Calculated properties

| Compound | Symmetry | System | Theory | Remark | Result |
|---|---|---|---|---|---|
| Sc6Ni2Ga3Sn | I4mm | - | HSE | - | N(E) within ~0.4 eV of E_F 0.445 states/eV per atom |
| MoSn3Se8 | P3m1, #156 | fixed MoSn3S8 cell | mTASK | doubtful | N(E) within ~0.4 eV of E_F 0.169 states/eV per atom |
| TaTi7N4 | P3m1, #156 | - | mBEEF | - | N(E) within ~0.4 eV of E_F 0.644 states/eV per atom |
| CoAuCu4Sn6 | P-3m1, #164 | P = 10 GPa | HSE | - | N(E) within ~0.4 eV of E_F 0.274 states/eV per atom |
| Ta2Mo9 | C2/m, #12 | shear strain of +1.5% between the [001] and [010] directions | GGA-PBEsol | - | N(E) within ~0.4 eV of E_F 0.525 states/eV per atom; energy relative to the unstrained structure 1.195 meV per atom; shear stress 1.603 GPa |
| La2NiSb | Pnma | -2% uniaxial strain along [001] | HSE | - | N(E) within ~0.4 eV of E_F 0.596 states/eV per atom; energy relative to the unstrained structure 1.683 meV per atom; axial stress under uniaxial loading (tensile positive) -1.031 GPa |
| Fe3Pt2PdNi6 | Pmm2 | at 10 GPa | r²SCAN-L | - | N(E) within ~0.4 eV of E_F 0.808 states/eV per atom; spin polarization ratio near the Fermi energy -60.97 %; maximum atom-resolved spin moment 3.038 Bohr magnetons |
| simple hexagonal silicon | P6/mmm, #191 | unrelaxed symmetry: Cmcm | GGA-PBEsol | - | N(E) within ~0.4 eV of E_F 0.392 states/eV per atom; ΔE relative to P6/mmm 2.29 meV per atom |
| TaV2Rh3Ni6 | C2/m, #12 | under biaxial strain of +4.5% in the (100) plane | DFT-LDA | - | N(E) within ~0.4 eV of E_F 1.022 states/eV per atom |
| VSiC2 | P3m1 | -0.5% uniaxial strain along [11-20] | GGA-PBEsol | - | N(E) within ~0.4 eV of E_F 0.373 states/eV per atom; energy relative to the unstrained structure 0.261 meV per atom; axial stress under uniaxial loading (tensile positive) -1.596 GPa |
| TiVO4 | I41md, #109 | +2% uniaxial deformation along [100] | r²SCAN | - | N(E) within ~0.4 eV of E_F 0.270 states/eV per atom; spin polarization ratio near the Fermi energy 99.70 %; maximum atom-resolved spin moment 1.173 Bohr magnetons; axial stress under uniaxial loading (tensile positive) 6.681 GPa |
| AgZn5 | I4/mcm | - | r²SCAN | - | N(E) within ~0.4 eV of E_F 0.259 states/eV per atom |